reaction HI* → H* + I* on Si-terminated tetragonal WSi2(112) precovered with 6.4 I per nm², periodic surface cell of 1.24 square nanometres by harmonic transition-state theory on optB88-vdW//rev-vdW-DF2 (remark: the same calculation in rev-vdW-DF2 missed its lab check on clean surfaces' barriers; the surface itself rearranges) → log10 of the forward rate constant in s⁻¹ at 200 °C 6.4, log10 of the forward rate constant in s⁻¹ at 300 °C 7.4, log10 of the forward rate constant in s⁻¹ at 400 °C 8.1, log10 kb (s⁻¹ per site, unit coverages) at 300 °C 1.0, log10 of the reactive sticking coefficient at 300 °C, neglecting site blocking by the layer -4.4
surface dissociation step CH3NH* + * → CH3N* + H* on Al/Ru-terminated RuAl(110) by harmonic transition-state theory on RPBE//rev-vdW-DF2 → log10 of the forward rate constant in s⁻¹ at 200 °C 6.2, log10 of the forward rate constant in s⁻¹ at 300 °C 7.4, log10 of the forward rate constant in s⁻¹ at 400 °C 8.3, log10 kb (s⁻¹ per site, unit coverages) at 300 °C 1.0
the reaction cyclo[CH2CHCHCHCHCH]* → C6H6* + H* on Mo/Si-terminated tetragonal MoSi2(110) by harmonic transition-state theory on rev-vdW-DF2 (remark: this method missed its lab check on barriers) → log10 of the forward rate constant in s⁻¹ at 200 °C 7.0, log10 of the forward rate constant in s⁻¹ at 300 °C 8.4, log10 of the forward rate constant in s⁻¹ at 400 °C 9.5, log10 kb (s⁻¹ per site, unit coverages) at 300 °C 5.9
reaction Al(CH3)2* → Al(CH3)* + CH3* on Al-terminated D0₂₃-ZrAl3(110) by harmonic transition-state theory on r2SCAN+rVV10//rev-vdW-DF2 (remark: the same calculation in rev-vdW-DF2 missed its lab check on barriers) → log10 of the forward rate constant in s⁻¹ at 200 °C 12.3, log10 of the forward rate constant in s⁻¹ at 300 °C 12.4, log10 of the forward rate constant in s⁻¹ at 400 °C 12.4, log10 kb (s⁻¹ per site, unit coverages) at 300 °C 10.5
the reaction N2H4* → NH2NH* + H* on Mo(110) precovered with 12.5 CO per nm², 1.12 nm² cell by harmonic transition-state theory on rev-vdW-DF2 (remark: this method missed its lab check on clean surfaces' barriers) → log10 of the forward rate constant in s⁻¹ at 200 °C 1.3, log10 of the forward rate constant in s⁻¹ at 300 °C 3.4, log10 of the forward rate constant in s⁻¹ at 400 °C 4.9, log10 kb (s⁻¹ per site, unit coverages) at 300 °C -3.4
reaction Pt(CH3)3(Cp)* + H* → Pt(CH3)3* + CpH* on Si-terminated PtSi(011) (axes b < a < c) precovered with 2.5 H per nm², periodic surface cell of 1.58 square nanometres by harmonic transition-state theory on optB88-vdW//rev-vdW-DF2 (remark: the same calculation in rev-vdW-DF2 missed its lab check on clean surfaces' barriers; the path may rise further; only an estimate, as no saddle converged; may be too fast, as any rise to the separated fragments isn't counted) → log10 of the forward reaction rate per site in s⁻¹ at unit coverages and 200 °C -0.7, log10 of the forward reaction rate per site in s⁻¹ at unit coverages and 300 °C 1.5, log10 of the forward reaction rate per site in s⁻¹ at unit coverages and 400 °C 3.1
step Si2H6* → SiH3SiH2* + H* on hfac-precovered Ir(211) (1.6 hfac/nm²), 1.82 nm² cell, hfac: hexafluoroacetylacetonate by harmonic transition-state theory on RPBE//rev-vdW-DF2 (remark: it may split as it lands; the reactant is unbound in this method, so this means little) → log10 of the forward rate constant in s⁻¹ at 200 °C 1.4, log10 of the forward rate constant in s⁻¹ at 300 °C 3.0, log10 of the forward rate constant in s⁻¹ at 400 °C 4.2
cleavage of iodine from surface-bound AlCl2I, with AlCl2 and I both staying adsorbed, on NiAl(100) terminated by aluminum by harmonic transition-state theory on r2SCAN+rVV10//rev-vdW-DF2 (remark: the same calculation in rev-vdW-DF2 missed its lab check on barriers) → log10 of the forward rate constant in s⁻¹ at 200 °C 10.5, log10 of the forward rate constant in s⁻¹ at 300 °C 10.9, log10 of the forward rate constant in s⁻¹ at 400 °C 11.2, log10 kb (s⁻¹ per site, unit coverages) at 300 °C 9.3, log10 of the probability of reaction per surface impingement from the gas at 300 °C 0.0
the reaction SiH3F* → SiH2F* + H* on Si-terminated HfSi(210) (axes b < c < a) by harmonic transition-state theory on optB88-vdW//rev-vdW-DF2 (remark: the same calculation in rev-vdW-DF2 missed its lab check on barriers) → log10 of the forward rate constant in s⁻¹ at 200 °C 10.8, log10 of the forward rate constant in s⁻¹ at 300 °C 11.2, log10 of the forward rate constant in s⁻¹ at 400 °C 11.5, log10 kb (s⁻¹ per site, unit coverages) at 300 °C 12.8, log10 of the probability of reaction per surface impingement from the gas at 300 °C 0.0
surface dissociation step CH2N(CH2)CH2CH2N* + * → CH2N(CH)CH2CH2N* + H* on Co/Si-terminated CoSi2(110) by harmonic transition-state theory on RPBE//rev-vdW-DF2 → log10 of the forward rate constant in s⁻¹ at 200 °C 7.0, log10 of the forward rate constant in s⁻¹ at 300 °C 8.2, log10 of the forward rate constant in s⁻¹ at 400 °C 9.0, log10 kb (s⁻¹ per site, unit coverages) at 300 °C 8.8
the reaction Ru(chd)(CO)3* + O* → Ru(CO)3* + cyclo[CH(O)CH2CH2CHCHCH]* on Ru(10-15) precovered with 5.9 O per nm², 1.69 nm² cell, chd: 1,3-cyclohexadiene by harmonic transition-state theory on r2SCAN+rVV10//rev-vdW-DF2 (remark: the same calculation in rev-vdW-DF2 missed its lab check on clean surfaces' barriers; a ligand is bound by another atom than usual; the layer rearranges into a higher form than its reference, and a lower one may exist; an adsorbed state may be short-lived; the barrier may be far too high, as the path may not begin at the reactant's lowest pose; the search may have missed a lower arrangement of the layer; only an estimate, as no saddle converged; may be too fast, as any rise to the separated fragments isn't counted) → log10 of the forward reaction rate per site in s⁻¹ at unit coverages and 200 °C -5.8, log10 of the forward reaction rate per site in s⁻¹ at unit coverages and 300 °C -2.3, log10 of the forward reaction rate per site in s⁻¹ at unit coverages and 400 °C 0.2
surface reaction HCHO_ads → HCO_ads + H_ads on Rh(111) with 3.0 × 10¹⁴ cm⁻² of preadsorbed CH2CHCH2, periodic surface cell of 1.01 square nanometres by harmonic transition-state theory on RPBE//rev-vdW-DF2 → log10 of the forward rate constant in s⁻¹ at 200 °C 13.0, log10 of the forward rate constant in s⁻¹ at 300 °C 13.1, log10 of the forward rate constant in s⁻¹ at 400 °C 13.1, log10 kb (s⁻¹ per site, unit coverages) at 300 °C 7.3
reaction AlH3(N(CH3)3)* → AlH3* + N(CH3)3* on Al-terminated θ-CuAl2(001) precovered with 3.3 (Cp) per nm², periodic surface cell of 1.83 square nanometres by harmonic transition-state theory on optB88-vdW//rev-vdW-DF2 (remark: the same calculation in rev-vdW-DF2 missed its lab check on clean surfaces' barriers; the surface itself rearranges; an adsorbed state may be short-lived; the barrier may be far too high, as the path may not begin at the reactant's lowest pose; the saddle has no imaginary mode on a rigid slab; the layer rearranges into a higher form than its reference, and a lower one may exist; the search may have missed a lower arrangement of the layer; may be too fast, as any rise to the separated fragments isn't counted) → log10 of the forward rate constant in s⁻¹ at 200 °C 3.6, log10 of the forward rate constant in s⁻¹ at 300 °C 5.3, log10 of the forward rate constant in s⁻¹ at 400 °C 6.5
elementary step AlH(CH3)2* → Al(CH3)2* + H* on the Al/Sc-terminated Al3Sc(111) surface precovered by 2.5 Me-amd nm⁻², 2.03 nm² cell, Me-amd: N,N'-dimethylacetamidinate by harmonic transition-state theory on RPBE//rev-vdW-DF2 (remark: the reactant is unbound in this method, so this means little) → log10 of the forward rate constant in s⁻¹ at 200 °C 12.5, log10 of the forward rate constant in s⁻¹ at 300 °C 12.6, log10 of the forward rate constant in s⁻¹ at 400 °C 12.7
the reaction Si3H8* → SiH3SiH2SiH2* + H* on Si-terminated TaSi2(10-12) precovered with 9.2 Cl per nm², 1.53 nm² cell by harmonic transition-state theory on RPBE//rev-vdW-DF2 (remark: the surface itself rearranges; an adsorbed state may be short-lived; it may split as it lands; the layer has a lower arrangement that the search missed; the layer rearranges into a higher form than its reference, and a lower one may exist; may include a further rebuilding of the surface; the layer is metastable; getting through the layer probably has a higher barrier; the reactant is unbound in this method, so this means little) → log10 of the forward rate constant in s⁻¹ at 200 °C -10.7, log10 of the forward rate constant in s⁻¹ at 300 °C -6.9, log10 of the forward rate constant in s⁻¹ at 400 °C -4.3
MoP(PF3)* → Mo(PF3)* + P* on the Mo/N-terminated β-Mo2N(001) surface by harmonic transition-state theory on optB88-vdW//rev-vdW-DF2 (remark: the same calculation in rev-vdW-DF2 missed its lab check on barriers; the saddle has no imaginary mode on a rigid slab; the barrier may be too low, as DFT didn't follow the whole path) → log10 of the forward rate constant in s⁻¹ at 200 °C 3.4, log10 of the forward rate constant in s⁻¹ at 300 °C 5.1, log10 of the forward rate constant in s⁻¹ at 400 °C 6.2, log10 kb (s⁻¹ per site, unit coverages) at 300 °C 5.4
MoOCl4* + Si* → MoOCl3* + SiCl* step on Si-terminated Mo3Si(110) bearing a Si precoverage of 8.9 atoms per nm², periodic surface cell of 1.35 square nanometres by harmonic transition-state theory on rev-vdW-DF2 (remark: this method missed its lab check on clean surfaces' barriers; an adsorbed state may be short-lived; it may split as it lands; only an estimate, as no saddle converged; may be too fast, as any rise to the separated fragments isn't counted) → log10 of the forward reaction rate per site in s⁻¹ at unit coverages and 200 °C 12.7, log10 of the forward reaction rate per site in s⁻¹ at unit coverages and 300 °C 12.9, log10 of the forward reaction rate per site in s⁻¹ at unit coverages and 400 °C 12.9
reaction Hf(N(CH3)2)4(NH3)* → Hf(N(CH3)2)4(NH2)* + H* on Hf/N-terminated HfN(100) by harmonic transition-state theory on optB88-vdW//rev-vdW-DF2 (remark: the same calculation in rev-vdW-DF2 missed its lab check on barriers; further bonds break past the saddle) → log10 of the forward rate constant in s⁻¹ at 200 °C -0.8, log10 of the forward rate constant in s⁻¹ at 300 °C 1.6, log10 of the forward rate constant in s⁻¹ at 400 °C 3.3, log10 kb (s⁻¹ per site, unit coverages) at 300 °C -17.4
the reaction Al(hfac)Cl* → Al(hfac)* + Cl* on Al/Cu-terminated η2-CuAl(001) (axes b < c < a), hfac: hexafluoroacetylacetonate by harmonic transition-state theory on optB88-vdW//rev-vdW-DF2 (remark: the same calculation in rev-vdW-DF2 missed its lab check on barriers) → log10 of the forward rate constant in s⁻¹ at 200 °C 6.1, log10 of the forward rate constant in s⁻¹ at 300 °C 7.3, log10 of the forward rate constant in s⁻¹ at 400 °C 8.1, log10 kb (s⁻¹ per site, unit coverages) at 300 °C 10.9
reaction Ir(C2H4)2(Cp)* → Ir(C2H4)(Cp)* + C2H4* on Si-terminated IrSi(011) (axes b < a < c) by harmonic transition-state theory on optB88-vdW//rev-vdW-DF2 (remark: the same calculation in rev-vdW-DF2 missed its lab check on barriers; the saddle has no imaginary mode on a rigid slab) → log10 of the forward rate constant in s⁻¹ at 200 °C 8.8, log10 of the forward rate constant in s⁻¹ at 300 °C 10.0, log10 of the forward rate constant in s⁻¹ at 400 °C 10.9, log10 kb (s⁻¹ per site, unit coverages) at 300 °C -0.2, log10 of the probability of reaction per surface impingement from the gas at 300 °C 0.0
dissociation of adsorbed Al(CH3O) into adsorbed Al and adsorbed CH3O on Al-terminated Al3Ta(110) by harmonic transition-state theory on RPBE//rev-vdW-DF2 → log10 of the forward rate constant in s⁻¹ at 200 °C 11.6, log10 of the forward rate constant in s⁻¹ at 300 °C 11.8, log10 of the forward rate constant in s⁻¹ at 400 °C 12.0, log10 kb (s⁻¹ per site, unit coverages) at 300 °C 8.3
reaction Ta((CH3)3CN)(N(CH3)2)3(NH)* → Ta((CH3)3CN)(N(CH3)2)2(NH)* + N(CH3)2* on N-terminated ε-TaN(10-11) by harmonic transition-state theory on r2SCAN+rVV10//rev-vdW-DF2 (remark: the same calculation in rev-vdW-DF2 missed its lab check on barriers) → log10 of the forward rate constant in s⁻¹ at 200 °C 4.4, log10 of the forward rate constant in s⁻¹ at 300 °C 5.9, log10 of the forward rate constant in s⁻¹ at 400 °C 6.9, log10 kb (s⁻¹ per site, unit coverages) at 300 °C -8.3
the reaction CH3* → CH2* + H* on Si-terminated NbSi2(10-12) precovered with 11.7 Si per nm², 1.53 nm² cell by harmonic transition-state theory on r2SCAN+rVV10//rev-vdW-DF2 (remark: the same calculation in rev-vdW-DF2 missed its lab check on clean surfaces' barriers; the layer has a lower arrangement that the search missed) → log10 of the forward rate constant in s⁻¹ at 200 °C -5.4, log10 of the forward rate constant in s⁻¹ at 300 °C -2.1, log10 of the forward rate constant in s⁻¹ at 400 °C 0.2, log10 kb (s⁻¹ per site, unit coverages) at 300 °C -4.3
reaction Ni(CH2CHCH2)(Cp)* → Ni(CH2CHCH2)* + (Cp)* on Ni/Si-terminated NiSi(111) precovered with 4.3 I per nm², periodic surface cell of 1.16 square nanometres by harmonic transition-state theory on rev-vdW-DF2 (remark: this method missed its lab check on clean surfaces' barriers; the layer rearranges into a higher form than its reference, and a lower one may exist; DFT didn't follow the whole path; may be too fast, as any rise to the separated fragments isn't counted) → log10 of the forward rate constant in s⁻¹ at 200 °C 6.2, log10 of the forward rate constant in s⁻¹ at 300 °C 7.4, log10 of the forward rate constant in s⁻¹ at 400 °C 8.3
Ti(CH3)* → Ti* + CH3* on the Si/Ti-terminated (0001) surface of Ti5Si3 by harmonic transition-state theory on r2SCAN+rVV10//rev-vdW-DF2 (remark: the same calculation in rev-vdW-DF2 missed its lab check on barriers; run without spin, with rev-vdW-DF2's change with spin added; the program warned about an electronic state) → log10 of the forward rate constant in s⁻¹ at 200 °C 4.7, log10 of the forward rate constant in s⁻¹ at 300 °C 6.1, log10 of the forward rate constant in s⁻¹ at 400 °C 7.1, log10 kb (s⁻¹ per site, unit coverages) at 300 °C 2.4
decomposition step of surface-bound cyclic CCH2CH2CHCCHCH2CH to cyclic CCHCH2CHCCHCH2CH plus adsorbed H on Pt(111) by harmonic transition-state theory on rev-vdW-DF2 (remark: this method missed its lab check on barriers) → log10 of the forward rate constant in s⁻¹ at 200 °C 6.0, log10 of the forward rate constant in s⁻¹ at 300 °C 7.3, log10 of the forward rate constant in s⁻¹ at 400 °C 8.2, log10 kb (s⁻¹ per site, unit coverages) at 300 °C 5.3